DFT results

- wurtzite-derived Mg2PN3: r2SCAN+rVV10 incompressibility 164 GPa
- ordered AgI1.5Br0.5 (P-1, #2): r2SCAN+rVV10 incompressibility 25 GPa
- Bi2Te3-type In2Te3 (R-3m, #166): r2SCAN+rVV10 incompressibility 35 GPa
- MnIr8 (I4/mmm, #139): r2SCAN incompressibility 331 GPa
- FeCo4 (I4/m): r2SCAN incompressibility 204 GPa
- ZnAl2Se2S2 (Imma): r2SCAN incompressibility 84 GPa
- beta-MoSi2 (P6_222, #180): r2SCAN incompressibility 222 GPa [experiment: MoSi2 (tetragonal, I4/mmm): bulk modulus = 193.5 GPa (sample density 6.041 g/cm3, about 97% dense)]
- Fe13Ge2 (C2/m, #12): r2SCAN incompressibility 164 GPa
- ScInSe2 (R-3m, #166): r2SCAN+rVV10 incompressibility 48 GPa
- Rb2GeTeO6 (R3, #146): r2SCAN incompressibility 69 GPa
- Y2Pd12Ge7 (P-3, #147): r2SCAN incompressibility 147 GPa
- Pr2C2Te (C2/c): r2SCAN incompressibility 68 GPa